[DFT (r2SCAN)] AgCu19 (P-1, #2): lattice parameter a = 4.408 angstrom, b lattice parameter = 5.693 angstrom, c-axis length = 9.925 angstrom
[WC] SrZn2Al5 (Immm, #71): near-Fermi-level density of states (DOS, window half-width ≈ 0.2 eV) = 0.267 states/eV per atom